DFT results

## tetragonal SrPdSi3(100) surface (I4mm), 4.3 Å thick film
optPBE-vdW results
density of states within about 0.2 eV of the Fermi energy: 0.539 states/eV per atom

## hexagonal LaPtPdIn(11-20) surface (P-6m2), 11.5 Å thick film
r2SCAN results
remark: doubtful
density of states within about 0.2 eV of the Fermi energy: 0.473 states/eV per atom

## tetragonal Ni4AgAl5(110) surface (P4/mmm), 8.1 Å thick film
r2SCAN results
density of states within about 0.2 eV of the Fermi energy: 0.450 states/eV per atom

## YPd3Au4 (I4/mmm), (100) surface, 10.2 Å film
HSE12 results
density of states within about 0.2 eV of the Fermi energy: 0.306 states/eV per atom

## Rh3Cu7 (C2/m), (110) surface, 10.5 Å film
BEEF-vdW results
density of states within about 0.2 eV of the Fermi energy: 1.007 states/eV per atom

## tetragonal Ti2ZnAl(110) surface (P4/mmm), 9.9 Å thick film
PBEsol results
density of states within about 0.2 eV of the Fermi energy: 1.233 states/eV per atom

## SnAsSe3 (P63mc), sheet, 2 layers
rev-vdW-DF2 results
density of states within about 0.2 eV of the Fermi energy: 0.535 states/eV per atom

## orthorhombic sodium nickel oxide (NaNiO2) (Pmmn), (100) surface plane, 4.2 Å thick film
PBEsol results
density of states within about 0.2 eV of the Fermi energy: 0.867 states/eV per atom
spin polarisation of the electronic states near the Fermi level: -35.59 %
maximum atom-resolved spin moment: 0.586 Bohr magnetons

## rhombohedral Hf2TaS3Se3 (R3)
HSEsol+SOC results
density of states within about 0.2 eV of the Fermi energy: 0.329 states/eV per atom

## HfIr2In (I4/mmm), (100) surface, 8.6 Å film
r²SCAN+D3(BJ)+SOC results
density of states within about 0.2 eV of the Fermi energy: 0.536 states/eV per atom

## hexagonal Pd3Ni3Ge2Si(10-10) surface (P-62m), 5.4 Å thick film
r²SCAN+rVV10 results
density of states within about 0.2 eV of the Fermi energy: 0.478 states/eV per atom

## hexagonal La2PdAgGe2(11-20) surface (P-6m2), 6.6 Å thick film
HISS results
density of states within about 0.2 eV of the Fermi energy: 0.598 states/eV per atom

## marcasite-type nickel diselenide(001) surface (Pnnm), 3.6 Å thick film
r2SCAN results
density of states within about 0.2 eV of the Fermi energy: 0.192 states/eV per atom

## tetragonal CaPdAuAg(100) surface (I-4m2), 6.3 Å thick film
HISS results
remark: doubtful
density of states within about 0.2 eV of the Fermi energy: 0.321 states/eV per atom

## tetragonal Hf5Mn4Ga(110) surface (P4/mmm), 6.7 Å thick film
HSE06 results
density of states within about 0.2 eV of the Fermi energy: 0.577 states/eV per atom
spin polarisation of the electronic states near the Fermi level: -25.70 %
maximum atom-resolved spin moment: 3.952 Bohr magnetons

## orthorhombic Ti2VSi3(010) surface (Amm2), 5.6 Å thick film
HISS results
density of states within about 0.2 eV of the Fermi energy: 0.343 states/eV per atom

## Sr3BiS4 (I4/mmm), (100) surface, 12.0 Å film
PBEsol results
density of states within about 0.2 eV of the Fermi energy: 0.239 states/eV per atom

## monoclinic SnMoSe4 (Cm), nanosheet, layer count 1
r2SCAN results
density of states within about 0.2 eV of the Fermi energy: 0.342 states/eV per atom

## triclinic Au3GeSb(010) surface (P-1), 6.2 Å thick film
vdW-DF2 results
density of states within about 0.2 eV of the Fermi energy: 0.424 states/eV per atom

## Cu2Al (I41/amd), (001) surface, 11.1 Å film
HISS results
density of states within about 0.2 eV of the Fermi energy: 0.207 states/eV per atom

## rhombohedral InGa2B2Sb5(11-20) surface (R3m), 6.1 Å thick film
LDA results
density of states within about 0.2 eV of the Fermi energy: 0.159 states/eV per atom

## tetragonal BaIrNiSi2(100) surface (I-4m2), 8.0 Å thick film
HSE06 results
density of states within about 0.2 eV of the Fermi energy: 0.386 states/eV per atom

## trigonal TaVN(11-20) surface (P3m1), 6.0 Å thick film
PBEsol results
density of states within about 0.2 eV of the Fermi energy: 0.878 states/eV per atom

## Hf4GeSi (P4/mcc), (101) surface, 6.1 Å film
PBEsol results
density of states within about 0.2 eV of the Fermi energy: 0.893 states/eV per atom